DFT results

## MgIn2HfO6 [R3]
LDA results
average electron effective mass: 0.32 m₀